First-principles data

crystal, space group, system, method, net moment [μB per atom]
SrCoF6, R-3m, +2.25% uniaxial strain along [1-100], MVS, 0.62